formula	case	theory	remark	quadrupole coupling C_Q of ¹⁷O [MHz]
underdense amorphous InGaZnO4 of density 5.53 g/cm³	O atom (bonded to 1 In, 1 Ga and 2 Zn at 1.86 to 2.34 Å), pristine structure from quench run 7	LAK on r2SCAN geometries	such values missed their lab check; a learned potential made the glass	1.00